Computed values

Formula & Symmetry & Method & Result \\
\hline
triclinic C$_{22}$H$_{16}$Cl$_{4}$CuS$_{18}$ & P$\bar{1}$, triclinic & r2SCAN+rVV10 & magnetisation 0.013 T \\
hexagonal Ti$_{6}$Sn$_{2}$P & P$\bar{6}$2m, hexagonal & r²SCAN & states at Fermi level with spin-orbit coupling 0.66 per eV per atom \\
rhombohedral Nb$_{2}$V$_{3}$Si & R$\bar{3}$m, rhombohedral & r²SCAN & mean interband ε2 from 800 to 2500 nm 51 \\
HfRh3 & Pm-3m & r²SCAN & elastic constant (C11) 356 GPa; elastic constant (C12) 182 GPa; elastic constant (C44) 161 GPa \\